Computed values

compound; space group; theory; remark; formation energy per atom [eV atom⁻¹]; experiment
Mg3HfZr5; Cm; LDA; doubtful: it includes the strain energy of another functional's geometry; 0.05; -
orthorhombic Cs2AuSb; Cmcm, no. 63; LAK; -; -0.69; -
monoclinic InGaAsP; Cc, no. 9; HSE06; -; -0.41; -
tetragonal CaPdGa2Pb; I4mm, no. 107; SOGGA11; doubtful: it relaxed to a cell whose proportions differ from the given one's by over 8%; -0.54; -
rhombohedral In2Ga5P3Bi4; R3m, no. 160; PET-OMat-S (machine-learned potential); -; -0.05; -
orthorhombic Ga2AlP2As; Imm2, no. 44; mBEEF; -; -0.54; -
orthorhombic TiRu2RhAl2; Cmmm, no. 65; optB86b-vdW; doubtful: it includes the strain energy of another functional's geometry; -0.83; -
monoclinic Cd2Hg2S3Te; Pm, no. 6; PBEsol+D3(BJ); -; -0.38; -
cubic TaMnFeSn; F-43m, no. 216; PET-OMat-S (machine-learned potential); -; -0.11; -
hexagonal ScBC; P63/mmc, no. 194; RPA@r²SCAN; -; -0.64; -
orthorhombic SiTeS; Ima2, no. 46; PET-OMat-S+D3(BJ) (machine-learned potential); -; -0.33; -
rhombohedral AgBC4PN3; R3m, no. 160; PET-OMAD-S (machine-learned potential); -; 0.51; -
Cu2Ga2STe3; C2; r²SCAN+SOC; -; -0.40; -
In3Al2N5; Imm2; PET-MAD-S 1.6+D3(BJ) (machine-learned potential); -; -0.72; -
trigonal LaTiNi2Ge2; P-3m1, no. 164; r2SCAN; -; -0.79; -
tetragonal YScAs; P4/nmm, no. 129; PBEsol; -; -1.11; -
tetragonal LiBa4AuC2O10; I-42m, no. 121; r²SCAN+D3(BJ); doubtful: it includes the strain energy of another functional's geometry; -2.33; -
Sr4Mg4SiGe3; Pm; LDA; -; -0.57; -
rhombohedral Ti3VC2; R-3m, no. 166; AM05; doubtful: it includes the strain energy of another functional's geometry; -0.64; -
Y3SnAs4; Pm-3m; r2SCAN; -; -1.32; -
trigonal CsAgSnCl6; P312, no. 149; SOGGA11; doubtful: it includes the strain energy of another functional's geometry; -0.98; -
trigonal SnGe4Pb; P3m1, no. 156; PBEsol; -; 0.15; -
CsLiTa2O6; Pmm2; PBEsol; -; -2.62; -
tetragonal CaAuAl; P4/nmm, no. 129; OFR2; -; -0.67; -
C2GeSi; P3m1; PET-MAD-S 1.6 (machine-learned potential); -; 0.71; -
GaSc3N4; R-3m; PBEsol; -; -1.61; -
CuAuSn8; C222; HSE06; -; 0.05; -
monoclinic MgBiSbF8; Cm, no. 8; TM; doubtful: it includes the strain energy of another functional's geometry; -2.79; -
tetragonal copper indium ditelluride; I-42d, no. 122; HSE06; -; -0.43; formation enthalpy = -107.1 kJ/mol
triclinic Au2Al2SeS3; P1, no. 1; rMS-RPBEl; -; -0.58; -
Sn3GeSi6; R3m; r2SCAN; -; 0.15; -
tetragonal Sc2HfCu; P4/mmm, no. 123; r2SCAN; -; -0.09; -